Calculated properties

crystal & case & functional & remark & result \\
\hline
(0001)-oriented β-Si$_3$N$_4$ with surface concentrations of 6.0 × 10¹⁴ NH$_2$/cm² and 6.0 × 10¹⁴ NH/cm² & surface N atom (bonded to H and Si, and to Ta of the adsorbate; accepting an H bond from N, donating an H bond to N; level with the adsorbate-free surface's top heavy atom) beside the adsorbed product of the step N-Ta(NtBu)(NEt2)2* + NH3 → N-Ta(NtBu)(NH2)(NEt2)* + HNEt2 (earlier: Ta(NtBu)(NEt2)3 binds at N-H and loses NEt2 as HNEt2), coverage = 0.67/nm2 & r²SCAN+rVV10 & the product may have lower forms & bond distance R(N–H) 1.03 angstrom; bond distance R(N–Si) 1.72 angstrom; bond length between surface N and adsorbate Ta 2.00 angstrom; H···A distance as acceptor A in N–H···A 2.36 angstrom; H···N distance of the donated hydrogen bond 2.00 angstrom \\
bare monoclinic HfO2(001) & N atom (bonded to 2 H and N, and to Hf of the surface; donating an H bond to O; one of 2 alike) of intact adsorbed N2H4, coverage 0.95 per nm² & r²SCAN+rVV10 & the surface is metastable, as it has a lower form & bond distance R(N–H) 1.02 angstrom; r(N-N) 1.43 angstrom; adsorbate–substrate bond distance d(N–Hf) 2.40 angstrom; H···O distance of the donated hydrogen bond 2.10 angstrom; vertical offset Δz from the highest non-H atom of the pre-adsorption surface 1.1 angstrom \\
Ru(0001) surface with a 1/4 ML p(2×2) oxygen adlayer in hcp hollow sites & N atom (in C8H20N2Si; bonded to H, C and Si, and to Ru of the surface) of reacted SiH2(NHtBu)2 (split into C8H20N2Si (on O and Ru) and 2 × H (on Ru)), coverage = 0.57/nm2 & r²SCAN+rVV10 & other products may be lower & bond distance R(N–H) 1.02 angstrom; bond distance R(N–C) 1.52 angstrom; bond distance R(N–Si) 1.81 angstrom; adsorbate–substrate bond distance d(N–Ru) 2.28 angstrom; vertical offset Δz from the highest non-H atom of the pre-adsorption surface 1.1 angstrom \\
hydroxyl-covered anatase TiO$_2$(001) with a terminal OH density of 4.7 × 10¹⁴ cm⁻² & N atom (in C8H26N4Zr; bonded to H, 2 C and Zr; donating an H bond to O; one of 2 alike) of reacted Zr(NMe2)4 (turned into C8H26N4Zr (with H2 from the slab, on O)), coverage = 0.78/nm2 & r²SCAN+rVV10 & the real surface's full reconstruction is left out; other products may be lower & bond distance R(N–H) 1.03 angstrom; bond distance R(N–C) 1.48 angstrom; bond distance R(N–Zr) 2.38 angstrom; H···O distance of the donated hydrogen bond 1.82 angstrom; vertical offset Δz from the highest non-H atom of the pre-adsorption surface 1.7 angstrom \\
AlN(10$\bar{1}$0) with 1 ML of NH$_2$ on Al and 1 ML of H on N (1 ML = one per top-layer atom of that element) & surface N atom (bonded to H and Al, and to Ta of the adsorbate; accepting an H bond from N, donating an H bond to N; level with the adsorbate-free surface's top heavy atom) beside the adsorbed product of the step N-H* + N-Ta(NH2)4* → (N)2Ta(NH2)3* + NH3 (earlier: TaCl5 binds at N-H and loses Cl as HCl, then NH3 replaces the grafted group's Cl with NH2, releasing HCl (four times)), coverage = 1.08/nm2 & r²SCAN+rVV10 & one NH2 had gained or lost an atom beforehand, which the equation doesn't show; the product may have lower forms & bond distance R(N–H) 1.02 angstrom; bond distance R(N–Al) 1.83 angstrom; bond length between surface N and adsorbate Ta 1.98 angstrom; H···A distance as acceptor A in N–H···A 2.34 angstrom; H···N distance of the donated hydrogen bond 2.18 angstrom \\
bare Al(111) surface & N atom (bonded to 2 H and N) of intact adsorbed N2H4, coverage = 0.91/nm2 & r²SCAN+rVV10 & - & bond distance R(N–H) 1.02 angstrom; r(N-N) 1.46 angstrom; vertical offset Δz from the highest non-H atom of the pre-adsorption surface 3.2 angstrom \\